DFT results

PBEsol+U+V predicts that IrBrF5 in P-1 (element: Ir) has an average U value from linear response theory of 4.72 eV, a mean linear-response V (metal–ligand) of 1.21 eV and a d-orbital contribution to the valence band maximum from PBEsol+U+V of 19 %.
r²SCAN+rVV10 gives Ni2FeSe4 in C2/m a formation energy per atom of -0.35 eV atom⁻¹.
r2SCAN meta-GGA gives Hf2ZrAu in P42/mmc a volume of 20.4 Å^3/atom.
r2SCAN meta-GGA gives Zn14Au3Ca2 in R-3m a magnetic moment per atom of 0.00 μB per atom.